Crystal; Space group; Case; Functional; Remark; Work function [eV]; measured
HgSiCSe; -; neutral Si-on-Se antisite in a sheet, under +1.5% of biaxial strain in its plane, 36-atom cell; WC; doubtful; 4.44; -
AlCuCoTi; No. 99; (110) surface plane, 6.0 Å thick film; DFT-PBE; -; 4.20; -
Y₂O₂Te; No. 139; (100) surface plane, 5.8 Å thick film; DFT-PBEsol; -; 3.38; -
Mo₂W₂Nb; No. 8; (010) surface plane, 4.5 Å thick film; DFT-r2SCAN; -; 4.47; -
NiPdGeSi; No. 11; (001) surface plane, 18.0 Å thick film; r2SCAN+rVV10; -; 4.69; -
AgW₂; No. 69; (001) surface plane, 13.9 Å thick film; DFT-r2SCAN; -; 5.83; -
B19 IrW; -; (100) surface plane, 4.4 Å thick film; DFT-r2SCAN; -; 4.93; -
PdP2; C2/c; (001) surface, 12.4 Å film; DFT-HSE06; -; 5.23; -
corundum-type Ti₂O₃; No. 167; (0001) surface plane, 9.3 Å thick film; AM05; -; 2.48; Ti2O3 (R-3c): work function 3.9 eV (single crystal, (10-12) face, UHV cleaved)
Heusler Co₂MnSi; -; (110) surface plane, 3.9 Å thick film; DFT-PBE; -; 4.65; -
ordered WGe₀.₅Si₁.₅; No. 38; (010) surface plane, 6.9 Å thick film; DFT-PBE; -; 4.33; -
In3NAs2; I-4m2; (100) surface, 8.1 Å film; HSEsol; doubtful: the step to a band edge, which was taken from another method's bands, may not hold here; 4.96; -
Zr2Ga; I4/mcm; (100) surface, 6.6 Å film; optB88-vdW; -; 3.02; -
3R-MoSSe; No. 160; freestanding sheet, 4-layer; DFT-HSE06; doubtful: the step to a band edge, which was taken from another method's bands, may not hold here; 3.49; -
FeMo; No. 67; (010) surface plane, 6.3 Å thick film; DFT-PBEsol; -; 4.73; -
CoCu2; I4/mmm; (100) surface, 6.1 Å film; DFT-PBE; -; 4.16; -
Ti; -; (10-10) film, about 10 Å thick, with Al for the outermost Ti; DFT-PBEsol; -; 4.65; -
Ga₃ScC₃; No. 187; (112̄0) surface plane, 5.1 Å thick film; DFT-r2SCAN; -; 3.88; -
Mo₃TaN₄; -; thin film exposing the (101̄0) face, thickness t ≈ 7 Å; DFT-PBE; -; 4.59; -
simple cubic Ge; -; (111) surface plane, 6.2 Å thick film; DFT-r2SCAN; doubtful: this method may have relaxed the cell to another structure than the given one; 4.49; Ge (Fd-3m): work function 4.8 eV (single crystal, (111) face, photoelectric)
Pd₃Al₂; No. 139; (110) surface plane, 8.7 Å thick film; DFT-r2SCAN; -; 4.85; -
Ni₂PtFe; No. 47; (110) surface plane, 8.4 Å thick film; DFT-r2SCAN; -; 5.12; -
In₄Cu; No. 68; (110) surface plane, 8.2 Å thick film; DFT-PBEsol; -; 4.00; -
CoFeSeTe; No. 25; freestanding sheet, layer number N = 1; rev-vdW-DF2; doubtful; 4.00; -
ZnAgCa; No. 12; (001) surface plane, 21.1 Å thick film; DFT-PBEsol; -; 2.97; -
ordered W₀.₅Mo₀.₅Te₂; No. 31; freestanding sheet, 2-layer; PBE+D3(BJ); doubtful: the result may have an error that comes from the set-up or the analysis; 4.40; -
Ni2GaBi; Pmn21; (100) surface, 6.1 Å film; DFT-PBE; -; 4.41; -
PtCoSi₂; -; thin film exposing the (010) face, film thickness ~12 Å, plane indexed on the ordered lattice, Ir replacing the outermost Pt atoms; vdW-DF-cx; -; 5.04; -
TaW; -; (100) film, about 11 Å thick, with Mo for the outermost Ta; DFT-r2SCAN; -; 3.97; -
Si-II; -; (110) surface plane, 10.2 Å thick film; DFT (LDA); -; 5.04; Si (Fd-3m): work function 4.7 eV (single crystal, (110) face, clean reconstructed surface)
NiPdSi; No. 156; (112̄0) surface plane, 5.9 Å thick film; DFT (LDA); -; 4.84; -
WC-type NbN; -; (112̄0) surface plane, 8.8 Å thick film; DFT-PBEsol; -; 4.15; NbN (phase not stated): work function 3.92 eV